Formula & Space group & System & Functional & Remark & Result \\
\hline
bare Cu(111) slab & - & surface Cu atom (bonded to 9 Cu, and to N of the adsorbate; 0.2 Å above the adsorbate-free surface's top heavy atom; one of 2 alike) beside intact adsorbed SiMe2(NMe2)2, 1.14 nm⁻² coverage & r²SCAN on r²SCAN+rVV10 geometries & - & ground-state q_Bader(Cu) 0.12 e; final-state partial charge on Cu from Bader analysis, including the charge of the core hole 0.61 e \\
one Cu atom on free-standing single-layer 1T-PtSe₂ with one Pt atom removed & - & adsorption site on approach from below & r²SCAN+rVV10 & - & QB(Cu) 0.37 e; Cu magnetic moment (Hirshfeld) 0.07 μ_B; N↑ − N↓ 1 μ_B; d_min(Cu–Se) 2.36 Å; d_min(Cu–Pt) 2.47 Å \\
intermetallic RuAl & Pm-3m & copper replacing ruthenium at the fault corresponding to the peak of the [001](110) GSFE curve & DFT-r2SCAN & this method probably overstates the magnetism & Q_Bader(Cu), site nearest the fault plane -0.68 e; nearest-neighbor distance of Cu on the site nearest the fault plane 2.494 Å; Bader charge on Cu in the bulk-like region far from the fault -0.71 e; Cu nearest-neighbour distance far from the fault plane 2.631 Å \\
Ta₄N₅ (tantalum nitride) & I4/m & Cu hopping between interstitial positions & DFT-r2SCAN & - & Bader charge on Cu in the most stable configuration 0.71 e; μ(Cu) in the lowest-energy state 0.0 μ_B; relaxation volume in the lowest-energy state 4.8 Å³; shortest Cu-N distance in the lowest-energy state 2.12 Å \\
intermetallic NiAl & Pm-3m & Cu substituting for Al at the (112) antiphase boundary, fault vector 1/2[11-1] & DFT-r2SCAN & - & Q_Bader(Cu), site nearest the fault plane -0.52 e; nearest-neighbor distance of Cu on the site nearest the fault plane 2.46 Å; Bader charge on Cu in the bulk-like region far from the fault -0.11 e; Cu nearest-neighbour distance far from the fault plane 2.508 Å; relaxation volume at a bulk-like site far from the fault plane -1.8 Å³ \\
amorphous GeSe with one added Cu atom & - & q = -1, average of the lowest-energy sites of the cells & DFT-r2SCAN & a learned potential made the glass & QB(Cu) 0.32 e; N↑ − N↓ 0 μ_B \\
isolated Cu atom dissolved in compacted a-SiO₂ & - & q = +1, average of the lowest-energy sites of the cells & DFT-r2SCAN & the glass is a bond-switching model & QB(Cu) 0.74 e; N↑ − N↓ 0 μ_B \\
excess Cu atom dissolved in methylated organosilicate (SiCOH), one –CH3 per Si & - & charge q = +1, average of all cells & DFT-r2SCAN & the glass is a bond-switching model; a saddle is unconfirmed & Bader charge of Cu at the migration saddle point 0.71 e; saddle-point net spin moment for migration 0 μ_B; distance from Cu to its nearest atom at the transition state of migration 1.89 Å; saddle-point strain energy of the amorphous network during migration 0.63 eV \\
individual Cu atom on a free-standing graphene membrane with one C vacancy, its 3 undercoordinated neighbours replaced by N & - & at the site where it adsorbs & r²SCAN+rVV10 & - & QB(Cu) 0.70 e; Cu magnetic moment (Hirshfeld) 0.00 μ_B; N↑ − N↓ 0 μ_B; d_min(Cu–N) 1.92 Å \\
single Cu atom on unsupported 1H-phase WS₂ monolayer with one substitutional O at an upper-face S site & - & adsorption site on approach from below & r²SCAN+rVV10 & - & QB(Cu) 0.36 e; Cu magnetic moment (Hirshfeld) 0.39 μ_B; N↑ − N↓ 1 μ_B; d_min(Cu–S) 2.25 Å; d_min(Cu–W) 2.84 Å \\
amorphous La₂Hf₂O₇ with one added Cu atom & - & charge q = +1, average of all cells & DFT-r2SCAN & a learned potential made the glass & Bader charge of Cu at the migration saddle point 0.64 e; saddle-point net spin moment for migration 0 μ_B; distance from Cu to its nearest atom at the transition state of migration 1.88 Å; saddle-point strain energy of the amorphous network during migration 1.36 eV \\
amorphous TaC with one added Cu atom & - & initial guess: largest voids, structure relaxed, mean across sites & DFT-r2SCAN & a learned potential made the glass & q_Bader(Cu) at the energy minimum 0.14 e; Bader volume of Cu at its equilibrium site 11.9 Å³; local moment on the Cu atom at its resting site 0.0 μ_B; distance from Cu to its nearest neighbor at rest 2.02 Å \\
ZrC (zirconium carbide) & Fm-3m & Cu hopping between interstitial positions & DFT-r2SCAN & - & Bader charge on Cu at the saddle point 0.00 e; magnetic moment of Cu at the transition state 0.0 μ_B; V_rel (saddle point) 17.6 Å³; shortest Cu–C separation in the transition-state geometry 1.86 Å; shortest Cu–Zr separation in the transition-state geometry 2.17 Å \\
one Cu atom on free-standing monolayer 1H-MoS2 with one S vacancy in the upper face, at 2% biaxial tension & - & where it lands from above & r²SCAN+rVV10 & - & QB(Cu) 0.08 e; Cu magnetic moment (Hirshfeld) 0.11 μ_B; N↑ − N↓ 1 μ_B; d_min(Cu–Mo) 2.59 Å \\
TaC (tantalum carbide) & Fm-3m & Cu in an interstitial position & DFT-r2SCAN & - & net Bader charge of copper 0.15 e; μ(Cu) 0.0 μ_B; trace of the relaxation volume tensor 16.0 Å³; d_min(Cu-C) 1.96 Å; d_min(Cu-Ta) 2.29 Å \\
VN & P-6m2 & interstitial Cu & DFT-r2SCAN & - & net Bader charge of copper 0.05 e; μ(Cu) 0.0 μ_B; trace of the relaxation volume tensor 15.4 Å³; d_min(Cu-N) 1.77 Å; d_min(Cu-V) 2.21 Å \\